First-principles data

We ran rev-vdW-DF2 on the reaction SiH3F* → SiH3* + F* on Ni/Si-terminated NiSi(010) (axes b < a < c) and found that its fluorine-silicon distance in the activated complex (bond being broken) is 1.98 Å, its abs(ν_imag) at the TS, rigid slab is 130 1/cm, its net adsorbate charge at the transition state from Bader analysis is -0.46 e and its zero-point vibrational energy correction to the forward reaction barrier is -0.07 eV.